We ran HSE06 hybrid DFT on an ultrathin sheet of AlGeTe3 and found that its calculated largest eigenvalue gap in the neighborhood of the Fermi level is 1.949 eV and its calculated highest occupied to lowest unoccupied eigenvalue gap is 1.949 eV.
When a gold substitutional on platinum (site 2 of 2) in orthorhombic Pt4ScMgSi2 (space group Amm2, orthorhombic) (site fraction 1/12) is calculated with DFT-LDA, the electronic DOS in a window of about ±0.4 eV centered on the Fermi energy is 0.298 states/eV per atom.
We ran DFT (PBEsol) on monoclinic Fe2P2O7 (space group C2/m, monoclinic) and found that its calculated largest eigenvalue gap in the neighborhood of the Fermi level is 0.479 eV and its calculated highest occupied to lowest unoccupied eigenvalue gap is 0.273 eV.
When Ba4Cu4Co2O4SeS3 (space group Amm2) is calculated with HSE06 hybrid DFT (remark: doubtful: the cells may be in different spin or electronic states, so their differences needn't come from the stated change), the calculated bandgap energy is 0.95 eV.
We ran r2SCAN meta-GGA on an iodine substitutional on tellurium (site 1 of 2) in tetragonal Sc4AsTe3 (space group I4/mmm, tetragonal) (site fraction 1/12) and found that its lattice parameter a is 5.773 Å, its c is 11.78 Å, its ⟨d⟩ from the doped site to its 6 NNs is 3.136 Å and its volume change per atom is 0.591 %.
We ran r²SCAN+D3(BJ) on Br substituting for S in Pt2SSeTe2 (space group P-3m1) (1 in 6) and found that its substitutional energy is 0.40 eV.
We ran MS-B86bl on orthorhombic RuIrSr4O8 (space group Cmmm, orthorhombic) (remark: doubtful: it includes the strain energy of another functional's geometry) and found that its energy relative to the composition-weighted average of Sr2RuO4 and Sr2IrO4 in their I4/mmm forms is -16.14 meV per atom.
When Zn substituting for Ga (site 2 of 2) in In2Ga2P3Sb (space group P1) (1 in 8) is calculated with DFT (PBEsol) (remark: doubtful), the total spin moment m_s of the cell is 0.371 μB and the maximum spin magnetic moment on a single atom is 0.039 μB.
When hexagonal Sc4C2SbTe (space group P-6m2, hexagonal) is calculated with TM, the electronic DOS in a window of about ±0.2 eV centered on the Fermi energy is 0.298 states/eV per atom.
When a (10-10) slab of hexagonal AgAu5 (space group P-62m, hexagonal) (12.9-Å-thick slab) is calculated with r²SCAN+SOC, the vacuum work function is 4.95 eV.
We ran HSE06 hybrid DFT on a neutral lanthanum vacancy defect (next to 1 Pt, 3 S and 2 Se) in monoclinic PtLa4SeS2 (space group P2/m, monoclinic) (32 atoms/cell) and found that its electronic DOS in a window of about ±0.4 eV centered on the Fermi energy is 0.522 states/eV per atom.
When a neutral gallium-on-magnesium antisite defect (next to 12 Mg) in hexagonal SnGaMg14 (space group P-6m2, hexagonal) (32 atoms/cell) is calculated with DFT-LDA, the electronic DOS in a window of about ±0.4 eV centered on the Fermi energy is 0.420 states/eV per atom.
We ran HSE06 hybrid DFT on a (110) slab of tetragonal ordered Nb2W0.5Mo2.5 (space group P4/mmm, tetragonal) (9.0-Å-thick slab) (remark: doubtful) and found that its electronic DOS in a window of about ±0.2 eV centered on the Fermi energy is 0.560 states/eV per atom.
When a neutral strontium vacancy defect in orthorhombic ordered Ba0.5Sr0.5Ge (space group Pmc21, orthorhombic) (32-atom host supercell, chemical potentials taken from the elemental phases) is calculated with SevenNet-0 (machine-learned potential), the formation enthalpy is 1.59 eV.
We ran PBEsol+D3(BJ) on a (100) slab of tetragonal Ga2MgSiN4 (space group I-42m, tetragonal) (4.5-Å-thick slab) (remark: doubtful: it includes the strain energy of another functional's geometry) and found that its surface energy is 3.65 J/m^2.
We ran HSE06 hybrid DFT on Al2SiGeO6 (space group P31m) and found that its calculated bandgap energy is 6.12 eV.
We ran r2SCAN meta-GGA on a gallium substitutional on indium in cubic InCu4Pd (space group F-43m, cubic) (site fraction 1/4) and found that its substitutional energy is 0.44 eV.
When a niobium substitutional on zirconium in tetragonal Ir5ZrP (space group P4/mmm, tetragonal) (site fraction 1/4) is calculated with r2SCAN meta-GGA, the lattice parameter a is 3.948 Å, the c is 6.700 Å, the ⟨d⟩ from the doped site to its 12 NNs is 2.759 Å and the volume change per atom is -0.668 %.
We ran MS0 on a neutral bismuth vacancy defect (site 1 of 2) in tetragonal ordered Cs0.5Rb0.5CaBi (space group P4mm, tetragonal) (24-atom host supercell, chemical potentials taken from the elemental phases) (remark: doubtful: it includes the strain energy of another functional's geometry) and found that its formation enthalpy is 3.26 eV.
When a selenium substitutional on tellurium (site 1 of 3) in tetragonal Cd5MgTe6 (space group P-4m2, tetragonal) (site fraction 1/12) is calculated with BLYP (remark: doubtful: it includes the strain energy of another functional's geometry), the substitutional energy is -0.35 eV.
When a thin (10-10)-oriented layer of AlCo3Sc2 (film thickness ~9 Å, plane indexed on the ordered lattice, Fe replacing the outermost Co atoms) is calculated with r2SCAN meta-GGA, the magnetic moment per atom is 0.61 μ_B/atom.
When a (110) slab of cubic RuPu (space group Pm-3m, cubic) (4.7-Å-thick slab) is calculated with WC (remark: doubtful: it includes the strain energy of another functional's geometry), the surface energy is 1.28 J/m^2.
We ran r2SCAN meta-GGA on monoclinic ordered In0.625Ga0.125Al0.25As (space group Pm, monoclinic) and found that its calculated largest eigenvalue gap in the neighborhood of the Fermi level is 0.599 eV and its calculated highest occupied to lowest unoccupied eigenvalue gap is 0.599 eV.
We ran r2SCAN meta-GGA on a cesium substitutional on rubidium in tetragonal MnRb2Br4 (space group I4/mmm, tetragonal) (site fraction 1/8) and found that its total spin moment m_s of the cell is 0.000 μB and its maximum spin magnetic moment on a single atom is 4.553 μB.